First-principles data

| formula | symmetry | system | method | average outward movement of the atoms coordinating the defect site [angstrom] | largest displacement magnitude among host-lattice atoms [angstrom] |
|---|---|---|---|---|---|
| Sr2CoCuP2 | P-6m2 | neutral Sr vacancy defect (Vac_Sr), simulation box of 24 atoms | r2SCAN | 0.002 | 0.127 |
| K4MnCl6 | Im-3m | neutral Mn vacancy, 44-atom cell | r2SCAN | 0.546 | 0.546 |
| InGaPAs | P2 | neutral In antisite on the As site (In_As) (site 2 of 2), simulation box of 24 atoms | r2SCAN | 0.117 | 0.196 |
| Fe6Co | R-3m | neutral Fe vacancy (next to 8 Fe), 28-atom cell | PBEsol | -0.074 | 0.090 |
| Fe2AlSi | Pm-3m | neutral Fe-on-Al antisite (8-fold site), 32-atom cell | r2SCAN | -0.031 | 0.031 |
| CuGaSn3O8 | Cm | neutral Cu antisite on the Sn site (Cu_Sn) (site 1 of 2), simulation box of 26 atoms | PBEsol | -0.011 | 0.555 |
| SnPt4Se10 | P-3m1 | neutral Se antisite on the Pt site (Se_Pt) (site 2 of 2), simulation box of 45 atoms | r²SCAN+D3(BJ) | 0.137 | 0.145 |
| SnSi5C3Ge3 | Pmm2 | neutral Sn antisite on the Si site (Sn_Si) (site 4 of 5), simulation box of 48 atoms | r2SCAN | 0.233 | 0.233 |
| Sc4Ga2CN | P-3m1 | neutral Sc vacancy defect (Vac_Sc) (next to 3 C), simulation box of 32 atoms | r2SCAN | 0.160 | 0.276 |
| SrCa8Sb6 | R-3 | neutral Sb vacancy defect (Vac_Sb), simulation box of 30 atoms | HSE06 | -0.012 | 0.284 |
| CsMg2Cd2As3 | Pmmm | neutral Cd antisite on the As site (Cd_As) (8-fold site), simulation box of 32 atoms | r2SCAN | 0.039 | 0.200 |
| Mg2HfTi3O10 | Cm | neutral Ti vacancy defect (Vac_Ti) (site 3 of 3), simulation box of 48 atoms | HSE06 | 0.330 | 1.072 |